SOGGA gives trigonal AuGeBi (space group P3m1, #156) a density of states within about 0.2 eV of the Fermi level of 0.440 states/eV per atom and a mean Fermi velocity of 10.33 10⁵ m/s. HSE06 hybrid DFT predicts that trigonal Al3PSb2 (space group P3m1, #156) (same cell size and shape as Ga3PSb2) has a calculated band gap of 1.0 eV. HSE06 hybrid DFT gives hexagonal SiSn (space group P-6m2, #187) (under 1 GPa) a change in volume of -1.489 %. MACE-MPA-0 (machine-learned potential) predicts that Mn2CuGe (space group P4/mmm) has a bulk modulus of 128 GPa.